Calculated properties

Q: What does PBE give for a (010)-oriented surface of TaNb2CN2 [Immm, #71] (thickness t = 8.8 Å)?
A: The near-Fermi-level density of states (DOS, window half-width ≈ 0.2 eV) is 0.466 states/eV per atom.

Q: What does MACE-MPA-0 (machine-learned potential) give for AuCu2Al [Pmmm, #47]?
A: The lowest zone-centre optic mode frequency (negative when imaginary) is 103.3 cm-1.

Task: estimate the PBEsol result for an Al_In[0] center in InGaAl2O6 [R3, #146] (40-atom cell, μ_i = μ_i(pure element)).
Answer: ΔE_f -3.47 eV

Q: What does MS2 give for KLiZnS2 [I-4m2, #119] (remark: doubtful: it includes the strain energy of another functional's geometry)?
A: The formation energy is -1.19 eV per atom.